Simulation summary

At the mTASK level, triclinic Sr2Se3S3 (P1) shows a hole conductivity effective mass (directional harmonic mean) of 0.847 mₑ.
At the WC level, MgCd2STe2 (P3m1) shows a hole conductivity effective mass (directional harmonic mean) of 0.214 mₑ.
At the GGA-PBEsol level, tetragonal Cd5OSe4 (I-4m2) (remark: doubtful: the gap is so narrow that the bands may be inverted) shows a hole conductivity effective mass (directional harmonic mean) of 0.091 mₑ.
According to r²SCAN, cubic KAg3SnSe4 (P-43m) has a hole conductivity effective mass (directional harmonic mean) of 0.788 mₑ.
According to DFT-LDA, Cs2AgBiBr6 (Fm-3m) (at 2 GPa) has a hole conductivity effective mass (directional harmonic mean) of 0.321 mₑ.
At the GGA-PBEsol level, Rb2TiBrCl5 (I4mm) (remark: doubtful) shows a hole conductivity effective mass (directional harmonic mean) of 1.141 mₑ.
According to BLYP, RbScGeCl6 (P312) (remark: doubtful) has a hole conductivity effective mass (directional harmonic mean) of 6.580 mₑ.
According to rVV10, monoclinic SrLa2O4 (C2/m) (remark: doubtful) has a hole conductivity effective mass (directional harmonic mean) of 2.511 mₑ.
At the TM level, monoclinic CsKAg2O4 (C2) (remark: doubtful) shows a hole conductivity effective mass (directional harmonic mean) of 3.015 mₑ.
At the r²SCAN level, rhombohedral Ca2CdWO6 (R3) (remark: doubtful) shows a hole conductivity effective mass (directional harmonic mean) of 2.133 mₑ.
At the rVV10 level, trigonal LaH2I (P-3m1) (remark: doubtful: two programs disagree under rVV10) shows a hole conductivity effective mass (directional harmonic mean) of 2.720 mₑ.
At the r²SCAN level, monoclinic YAgS2 (P2/m) shows a hole conductivity effective mass (directional harmonic mean) of 0.445 mₑ.
At the GGA-PBEsol level, orthorhombic MgCd3S2Te2 (Amm2) shows a hole conductivity effective mass (directional harmonic mean) of 0.240 mₑ, a Hill shear modulus of 14.71 GPa, a VRH-averaged elastic modulus E of 40.05 GPa, a maximum zone-centre vibrational frequency of the computational cell of 306.8 cm⁻¹, a Poisson's ratio ν_H in the Hill approximation of 0.361 and a longitudinal sound speed in the polycrystalline material of 3.713 km s⁻¹.
According to v2-sregTM, monoclinic SnHfSi2O8 (C2/m) has a hole conductivity effective mass (directional harmonic mean) of 1.516 mₑ.
According to GGA-PBEsol, rhombohedral Mg2HgZn2S5 (R3m) has a hole conductivity effective mass (directional harmonic mean) of 0.446 mₑ, a Hill shear modulus of 21.35 GPa, a VRH-averaged elastic modulus E of 57.69 GPa, an elastic stiffness constant C11 of 97.74 GPa and an elastic stiffness constant C12 of 46.86 GPa.
At the DFT-LDA level, trigonal HgZn5Se2Te4 (P3m1) (remark: doubtful: the gap is so narrow that the bands may be inverted) shows a hole conductivity effective mass (directional harmonic mean) of 0.130 mₑ.
According to r²SCAN, orthorhombic Ca2ThTeS3 (Amm2) has a hole conductivity effective mass (directional harmonic mean) of 0.788 mₑ, a maximum zone-centre vibrational frequency of the computational cell of 270.6 cm⁻¹ and a ΔE_mix vs. Cmmm Ca2ThTe4 and Cmmm Ca2ThS4 of 10.66 meV/atom.
At the PBEsol+U level, trigonal BaMgAu2V2O8 (P-3) shows a hole conductivity effective mass (directional harmonic mean) of 1.520 mₑ.
According to r²SCAN, trigonal CsYBiH (P3m1) (remark: doubtful) has a hole conductivity effective mass (directional harmonic mean) of 1.170 mₑ.
According to r²SCAN, tetragonal Tl2SrSnTe4 (I-42m) has a hole conductivity effective mass (directional harmonic mean) of 0.366 mₑ.
According to GGA-PBEsol, monoclinic La2TlO4F (C2/m) has a hole conductivity effective mass (directional harmonic mean) of 1.758 mₑ, a Hill shear modulus of 48.12 GPa, a VRH-averaged elastic modulus E of 127.4 GPa, a Poisson's ratio ν_H in the Hill approximation of 0.324 and a longitudinal sound speed in the polycrystalline material of 4.778 km s⁻¹.
At the r²SCAN level, orthorhombic Ba3CaBe2N4 (Amm2) shows a hole conductivity effective mass (directional harmonic mean) of 0.747 mₑ and a maximum zone-centre vibrational frequency of the computational cell of 1239 cm⁻¹.
At the r²SCAN level, monoclinic MgHg2Be3S6 (Cm) shows a hole conductivity effective mass (directional harmonic mean) of 0.725 mₑ and a maximum zone-centre vibrational frequency of the computational cell of 597.9 cm⁻¹.
According to TASK, Sr3La2O6 (I4/mmm) (remark: doubtful) has a hole conductivity effective mass (directional harmonic mean) of 1.524 mₑ.
According to r2SCAN+D3(BJ), monoclinic AlPSeS2 (C2/m) (remark: doubtful) has a hole conductivity effective mass (directional harmonic mean) of 0.540 mₑ.
According to r²SCAN, monoclinic Pb4SnS5 (C2/m) (remark: doubtful) has a hole conductivity effective mass (directional harmonic mean) of 0.122 mₑ.
According to v2-sregTM, tetragonal Mg2AgAlS4 (I-42m) has a hole conductivity effective mass (directional harmonic mean) of 1.789 mₑ.
At the GGA-PBEsol level, monoclinic Sr6As3P (Cm) shows a hole conductivity effective mass (directional harmonic mean) of 0.281 mₑ, a Hill shear modulus of 17.42 GPa, a VRH-averaged elastic modulus E of 45.07 GPa, a maximum zone-centre vibrational frequency of the computational cell of 215.6 cm⁻¹, a ΔE_mix vs. P-3m1 Sr3P2 and P-3m1 Sr3As2 of 2.016 meV/atom and a Poisson's ratio ν_H in the Hill approximation of 0.293.
At the rVV10 level, monoclinic Al4TeSe2S (Pm) shows a hole conductivity effective mass (directional harmonic mean) of 0.412 mₑ, a Hill shear modulus of 15.69 GPa, a VRH-averaged elastic modulus E of 39.85 GPa and a Poisson's ratio ν_H in the Hill approximation of 0.270.
At the SCAN level, tetragonal Na3TaSe4 (I-42m) (remark: doubtful) shows a hole conductivity effective mass (directional harmonic mean) of 1.806 mₑ.
At the r²SCAN level, cubic Zn4SiGeO8 (F-43m) shows a hole conductivity effective mass (directional harmonic mean) of 1.201 mₑ, a maximum zone-centre vibrational frequency of the computational cell of 797.4 cm⁻¹ and a ΔE_mix vs. Fd-3m Zn2GeO4 and Fd-3m Zn2SiO4 of 3.535 meV/atom.
According to r2SCAN+D3(BJ)-ATM, cubic aluminium niobate (AlNbO4) (F-43m) (remark: doubtful) has a hole conductivity effective mass (directional harmonic mean) of 2.349 mₑ.